Simulation summary

When SnS2 (P-3m1) is measured, the band gap is 2.2 eV (n-type).
Task: estimate the HSE06 hybrid DFT result for an Au dopant on a Sn site in stannic sulfide (SnS2) (Fd-3m) (doped with 12.5% gold) (remark: doubtful).
Answer: calculated largest spacing between adjacent energy levels near the Fermi level 0.728 eV

Q: What does r2SCAN meta-GGA give for Cu2RuPtZn (C2)?
A: The ΔEf is 0.00 eV per atom.

Task: estimate the DFT (PBEsol) result for SiC3O8 (C2).
Answer: conduction-band effective mass 0.81 mₑ

Q: What does r2SCAN meta-GGA give for the (001) surface of MgRuO4 (P2/c) (5.0 Å film)?
A: The E_surf is 1.01 J/m².

Q: What does r2SCAN meta-GGA give for PdAg5Sn2 (P3m1)?
A: The D(E) averaged from about 0.2 eV below to about 0.2 eV above EF is 0.314 states/eV per atom.

Task: estimate the HSE06 hybrid DFT result for the (110) surface of ZrTiCoPd (P4mm) (4.2 Å film) (remark: doubtful: it includes the strain energy of another functional's geometry).
Answer: E_surf 1.65 J/m²

Q: What does mTASK give for the (110) surface plane of beryllium dihydride (BeH2) (I-42d) (t_film = 5.6 Å)?
A: The VBM depth below vacuum is 8.59 eV.

Q: What does DFT (PBEsol) give for V2WSi6 (C222)?
A: The D(E) averaged from about 0.4 eV below to about 0.4 eV above EF is 0.416 states/eV per atom.

Task: estimate the optB86b-vdW result for a (010) slab of IrAsTe (approximately 12 Å thick).
Answer: CBM depth below vacuum 4.65 eV

Task: estimate the DFT (PBEsol) result for PdZn3 (I4/mmm).
Answer: cell volume per atom 13.7 Å³ per atom

Task: estimate the r2SCAN meta-GGA result for the (100) surface of Sc2BiSbO8 (Cmmm) (10.0 Å film).
Answer: E_surf 1.80 J/m²

Task: estimate the SCAN+rVV10 result for the (110) surface plane of PdNi3B2 (Fmm2) (t_film = 7.5 Å) (remark: doubtful: it includes the strain energy of another functional's geometry).
Answer: E_surf 2.33 J/m²

Task: estimate the r2SCAN meta-GGA result for a Fe dopant on a Pt site in PtAg3 (Pm-3m) (site fraction 1/8) (remark: doubtful: the run may have ended in a false, metastable or unconverged electronic or spin state).
Answer: D(E) averaged from about 0.4 eV below to about 0.4 eV above EF 0.348 states/eV per atom and DOS spin polarization near EF -28.52 %

Q: What does r2SCAN meta-GGA give for La3Ta2N6 (I4/mmm)?
A: The ΔEf is -1.64 eV per atom.

Q: What does DFT (PBEsol) give for the (110) surface plane of Gd3CuO6 (P-1) (t_film = 11.8 Å) (remark: doubtful: the cells may differ in a second way, such as a distortion that only some of them made, so their differences needn't come from the stated change)?
A: The E_surf is 0.98 J/m².

Task: estimate the DFT (PBEsol) result for a Co dopant on a Ni site (site 4 of 4) in TiMoNi4Si9 (Cm) (site fraction 1/12).
Answer: ΔE_sub -0.55 eV

Q: What does PET-OMat-S (machine-learned potential) give for SrRuSn3 (I4mm) (remark: doubtful: the cell is unstable against strain in DFT)?
A: The bulk modulus is 59 GPa.

Q: What does SCAN+rVV10 give for the (10-10) surface of Y3Rh2PdIn3 (P-62m) (6.5 Å film)?
A: The calculated band gap is 0.00 eV.

Q: What does r2SCAN meta-GGA give for a Sc dopant on an Y site (6-fold site) in Y7RuI12 (R-3) (site fraction 1/14)?
A: The ΔE_sub is 0.44 eV.

Task: estimate the r2SCAN meta-GGA result for the (001) surface plane of Sr3Au2Sn2 (C2/m) (t_film = 15.1 Å).
Answer: work function Φ 3.33 eV

Task: estimate the r2SCAN meta-GGA result for Ti4GaSn (P-6m2).
Answer: lattice parameter a 4.622 Å, lattice parameter c 5.552 Å, mass per unit volume 6.141 g/cm³, mean distance to the closest neighbouring atom 2.690 Å and closest atom–atom distance 2.669 Å

As measured, Mo2GaC (P63/mmc) has a = 3.01, c = 13.18 Å (MAX phase).
Task: estimate the r2SCAN meta-GGA result for Mo2GaC MAX phase.
Answer: lattice parameter a 3.068 Å and lattice parameter c 13.03 Å

Task: estimate the WC result for a neutral N vacancy (site 2 of 2) in Ga4N3P (I-42m) (32-atom cell) (remark: doubtful: the moment doesn't fit the electron count, so bands are partly filled on this k-mesh).
Answer: net spin magnetization integrated over the cell 0.556 μ_B and maximum atom-resolved spin moment 0.064 μ_B

Task: estimate the MS0 result for a (001) slab of Mg6Pt5Ag (thickness ≈ 14 Å, indexed as {101} in the underlying tetragonal cell).
Answer: D(E) averaged from about 0.2 eV below to about 0.2 eV above EF 0.275 states/eV per atom